product complex for the gas-phase ligand-exchange reaction TaH(CH3)3Cl + SiH4 → TaH2(CH3)3 + SiH3Cl, S = 0 by ωB97X-D3(BJ) -> Si–Cl distance (bond formed in the reaction) 2.11 Å, MBO(Si–Cl) for the bond formed during the reaction 1.03
clean platinum (111) surface, ordered monolayer of the sulfonic acid C8H18O3S (R-SO3H → RSO3* + ½ H2, R = octyl) by r2SCAN+rVV10 on rev-vdW-DF2 geometries (remark: this kind of calculation missed its lab check; at one density or more, includes a rearrangement of the surface) -> packing density with the lowest energy per molecule among 3.75, 4.28 and 5 4.28 molecules/nm²
nickel impurity at the (10-13)[1-210] symmetric tilt boundary in hexagonal close-packed ruthenium, Ru substitutional site, 2.6 Å off the boundary plane, 1 solute/0.67 nm² by r2SCAN meta-GGA (remark: this method missed its lab check) -> segregation energy relative to a substitutional site in bulk Ru (negative = favorable segregation) -0.03 eV
hydroxylated alpha-phase Al2O3 (0001) with 15.3 × 10¹⁴ bridging OH groups per cm², surface O atom (bonded to H and 2 Al, and to Hf of the adsorbate; donating 2 H bonds to O; level with the adsorbate-free surface's top heavy atom) beside the adsorbed product of the step O-H* + HfI4 → O-HfI3* + HI, surface concentration Γ = 0.73 nm⁻² by HSE06 ΔSCF on r2SCAN+rVV10 geometries (remark: its lab check passed, but had no case like this; the product may have lower forms) -> BE(O 1s) relative to E_vac of the surface prior to adsorption (single-line experimental calibration) 536.24 eV, O 1s core-level shift with respect to the substrate line 2.09 eV
zircon-type O4SiZr, Ru_{Si} by HSE06 hybrid DFT (remark: a further charge may be stable) -> maximum stable charge state 2 e
hydroxylated anatase TiO2(001), with 4.7 terminal OH per nm², C atom (bonded to H and 2 N) of intact adsorbed imidazole, coverage 0.78 per nm² by HSE06 ΔSCF on r2SCAN+rVV10 geometries (remark: the real surface's full reconstruction is left out) -> BE(C 1s) relative to E_vac of the surface prior to adsorption (single-line experimental calibration) 292.36 eV
bcc Ta, vacancy-mediated Zn diffusion on the Ta sublattice, path: the lowest for long-range travel by GGA-PBEsol (remark: a rival form or path lies close; this method missed its lab check) -> migration barrier at a hydrostatic volumetric strain of -1.5% 0.837 eV, migration barrier at a hydrostatic volumetric strain of +1.5% 0.822 eV, migration energy at -2% biaxial strain in the (110) plane for the most favorable orientation 0.777 eV, migration energy at +2% biaxial strain in the (110) plane for the most favorable orientation 0.728 eV, minimum hopping barrier among orientations at ε = -1% under uniaxial stress σ ∥ [100] 0.834 eV, minimum hopping barrier among orientations at ε = +1% under uniaxial stress σ ∥ [100] 0.838 eV
amorphous oxide of Ga and Zn in the atomic ratio 1:5, O atom (bonded to 2 Ga and 1 Zn; 2.88 Å from the defect) at an O vacancy holding one H (charge -1; as H on metal; the missing O was bonded to 1 Ga and 3 Zn; nearest metals Ga at 1.6 Å, Zn at 1.8 Å, Zn at 2.1 Å, Zn at 2.7 Å and Ga at 3.2 Å) by HSE06 on r2SCAN geometries (remark: such values missed their lab check; a learned potential made the glass; metals trap two of the electrons, and in HSE06 such forms are almost never as stable as charge +1) -> nuclear quadrupole coupling constant C_Q of ¹⁷O 6.14 MHz
NiSi (Pnma, no. 62), Cd diffusing by the vacancy mechanism, Si-site species + V_Si pair, cell setting b < a < c, chemical-potential range cut off by elemental precipitation or spontaneous vacancies, stability against other compounds not imposed by r2SCAN meta-GGA (remark: this method missed its lab check; an upper bound; diffusion in real samples may be far faster) -> activation energy of diffusion with equilibrium vacancies, Ni-rich 2.14 eV, activation energy of diffusion with equilibrium vacancies, Si-rich 3.09 eV
aqueous equilibrium [Y(C3H2O4)(H2O)5]⁺ + C3H2O4²⁻ ⇌ [Y(C3H2O4)2(H2O)5]⁻, ligand, in any protonation state: malonate by ωB97M-V/C-PCM//B3LYP-D4 with no outer waters (remark: the same calculation in ωB97M-V/SMD missed its lab check) -> log10 of the association constant at 25 °C 19.2
dissociation of SiH2I2* into SiH2I* and I* on the Si-terminated NbSi2(10-12) surface precovered with 13.7 Si atoms/nm², in-plane cell area 1.53 nm² by RPBE//rev-vdW-DF2 (remark: the surface itself rearranges; the layer has a lower arrangement that the search missed) -> Ea of the reverse step, with the products adsorbed apart as the reference 1.62 eV
HfF4 bulk (C2/c), etch reaction HfF4(s) + 2 H2O(g) → HfF2(OH)2(g) + 2 HF(g) by HSE06-D3(BJ)//r2SCAN+rVV10 (remark: only r2SCAN+rVV10 has a lab check's verdict) -> ΔE_overall per atom removed 3.34 eV
hydrogen interstitial defect in amorphous In-Ga-Sn oxide of metal composition In:Ga:Sn = 4:1:1, average over sites by HSE06 hybrid DFT (remark: a learned potential made the glass; not checked against measurements; some of its traps are shallow in r2SCAN, and may ionise in a larger cell) -> energy of a hydroxyl with two nearby trapped electrons relative to the hydride in charge state -1 -0.64 eV
surface-hydroxylated m-HfO2(-111) (2.3 OH_t and 2.3 OH_br per nm²), C atom (in C6H14O2Ti; bonded to 3 H and C; 2.4 Å above the adsorbate-free surface's top heavy atom; one of 2 alike) of the adsorbed product of the step O-H* + O-Ti(OiPr)3* → (O)2Ti(OiPr)2* + iPrOH (earlier: Ti(OiPr)4 binds at O-H and loses OiPr as iPrOH), surface concentration Γ = 0.76 nm⁻² by r2SCAN+rVV10 (remark: the product may have lower forms) -> bond length d(C-H) 1.09 Å, carbon–carbon bond length 1.52 Å
MgZn3Se4 (P-43m), Mo on Mg's site, an ordered alloy by r2SCAN with HSE06 band edges (remark: such peaks were too low in GaN) -> PL band maximum ħω_max for radiative capture of a CBM electron in charge state +2 1.04 eV
the aqueous cleavage of the B-O bond of B(OH)2-OSi(OH)3 (a cluster model of borosilicate glass) by acid hydrolysis with H3O⁺, 6 further explicit waters, etchant at 1 mol/L, associative path by PBE0-D3(BJ)/SMD//B3LYP-D4 (remark: this method missed its lab check; probably too high, as the hydronium must stay beside the bond) -> G_rel of the reactant complex (RC) at 25 °C, with the infinitely separated reactants set to zero 6.8 kJ/mol, Gibbs energy of activation Δ‡G for TS1 measured from the isolated reactants (formation of the B-O bond, 25 °C) 50.6 kJ/mol, Gibbs energy change from the separated reactants to the first intermediate (adduct) at 25 °C 37.0 kJ/mol, ΔG(separated reactants → adduct Int2) at 25 °C 51.3 kJ/mol, G_rel of the product complex (25 °C, reference: infinitely separated reactants) 18.7 kJ/mol
amorphous multicomponent oxide with In, Ga and Zn cations in a mole ratio of 4:1:1, Ga atom (bonded to 4 O; 2.85 Å from the defect) at interstitial H (charge +1; as a hydroxyl; nearest metals Zn at 2.4 Å, Zn at 2.5 Å, In at 2.6 Å, Ga at 2.6 Å and Ga at 2.8 Å) by r2SCAN meta-GGA (remark: not checked against measurements; a learned potential made the glass; without the cell's charged background, about 0.2 eV higher per unit of positive charge; with the core hole its sign may differ) -> initial-state gallium 1s core-electron binding energy minus its mean value in the film without defects 0.14 eV, initial-state gallium 1s core-electron binding energy minus that of the same atom without the defect 0.11 eV
ordered Hf0.5Zr0.5O2 (Pc, no. 7), Al_{Hf}–Si_{Hf}, polar orthorhombic phase, Hf and Zr in alternate (001) planes, charge -1, C1 symmetry, local vibrational mode: the 3rd highest of 3 by r2SCAN meta-GGA -> KE(defect Si)/KE(mode) 0.40, mode kinetic energy fraction on O at 1.66 Å from the defect's Si 0.36, mode kinetic energy fraction on O at 1.68 Å from the defect's Si 0.08, mode kinetic energy fraction on O at 1.65 Å from the defect's Si 0.04
the product complex of the gas-phase protolysis Nb(N(CH3)2)5 + HCl → Nb(N(CH3)2)4Cl + HN(CH3)2, singlet by PW6B95-D3(BJ)//ωB97X-D3(BJ) (remark: not checked against measurements) -> relative enthalpy at 298 K (vs. separated reactants) -149.6 kJ/mol
amorphous multicomponent oxide with In, Ga and Zn cations in a mole ratio of 2:1:3, O atom (bonded to 2 In and 2 Zn; 2.95 Å from the defect) at an O vacancy holding two H (charge 0; as two H on metals; the missing O was bonded to 1 Ga and 3 Zn; nearest metals Zn at 1.9 Å, Zn at 2.0 Å, Zn at 2.5 Å, Ga at 3.2 Å and Zn at 3.3 Å) by LAK on r2SCAN geometries (remark: such values missed their lab check; a learned potential made the glass) -> nuclear quadrupole coupling constant C_Q of ¹⁷O 2.14 MHz
oxidative attack of H2O2 on the Al–N bond of the Al(OH)2(H2O)–NH2 cluster model of AlN in water, 3 more waters included explicitly, 1 mol dm⁻³ etchant, oxidation proceeds stepwise by ωB97M-V/C-PCM//B3LYP-D4 (remark: this method missed its lab check; includes the metal's uptake of water; the metal may hold too few waters) -> G_rel of the reactant complex (RC) at 25 °C, with the infinitely separated reactants set to zero -2.0 kJ/mol, G(TS1) − ΣG(isolated reactants) at 25 °C (Al–O bond formation and 2 H transfers) 42.8 kJ/mol, intermediate free energy referenced to the free reactants (bond not yet broken, entering group other than water bonded to the metal, 25 °C) 16.9 kJ/mol, G_rel of the product complex (25 °C, reference: infinitely separated reactants) -102.1 kJ/mol
amorphous Ga-Zn oxide (Ga:Zn = 1:1), Ga atom (bonded to 5 O; 3.92 Å from the defect) at an O vacancy (charge +2; the missing O was bonded to 1 Ga and 3 Zn; nearest metals Ga at 2.1 Å, Zn at 2.2 Å, Zn at 2.3 Å, Zn at 2.4 Å and Zn at 3.7 Å) by r2SCAN meta-GGA (remark: not checked against measurements; a learned potential made the glass; without the cell's charged background, about 0.2 eV higher per unit of positive charge; with the core hole its sign may differ) -> initial-state gallium 1s core-electron binding energy minus its mean value in the film without defects -0.04 eV, initial-state gallium 1s core-electron binding energy minus that of the same atom without the defect 0.30 eV
Si vacancy with added H near the interface of SiO2 on 4H-SiC(11-20), interface 1, depth 2.3 Å on the 4H-SiC side by HSE06 hybrid DFT (remark: one site in one model) -> net magnetic moment (spin only) in charge state -3 0.00 μ_B, shortest bond distance from the H atom, to a neighbouring C, charge state -3 1.104 Å, q_IAO(H), charge state -3 0.24 e
reaction Ni(acac)2* → Ni(CH3C(O)CHC(CH2)O)(acac)* + H* on Al-terminated Ni2Al3(10-11), acac: acetylacetonate by rev-vdW-DF2 (remark: this method puts whole depositions too far uphill) -> surface reaction energy ΔE, each adsorbate in its own cell -0.09 eV